With HSE06 hybrid DFT, we obtain for As_i in zinc-blende gallium monoarsenide (F-43m, No. 216) (charge 0, spin 1/2, about Cs symmetry, nucleus: As with 4 Ga at 2.44 to 2.48 Å, 3.24 Å from the atom with the most spin, mean of 2 alike) (remark: the isotropic part lacks core polarization; in a test radical the isotropic part was over 25% off the all-electron value) an arsenic-75 hyperfine tensor eigenvalue with the smallest absolute value of 122 MHz, an intermediate-magnitude principal value of the ⁷⁵As hyperfine tensor of 123 MHz and a ⁷⁵As A-tensor principal value A3 (ordered by increasing magnitude) of 155 MHz.